MnFeAl2 (space group #123) | PBEsol+DMFT at 600 K with a fixed double counting, paramagnetic | paramagnet's gap by DMFT: 0.0 eV | largest instantaneous local moment along one axis by DMFT: 3.00 μB | paramagnet's largest lasting local moment along one axis by DMFT: 2.63 μB